We ran r2SCAN+rVV10 on Ba(OH)2·3H2O in Pm and found that its mass per unit volume is 3.23 g/cm^3, its formation energy with respect to competing phases is 37 meV/atom and its cohesive energy of the solid is 3.89 eV/atom.
We ran r2SCANh on Cu1 Li5 O4 in C2/m and found that its V/N is 9 Å³ per atom.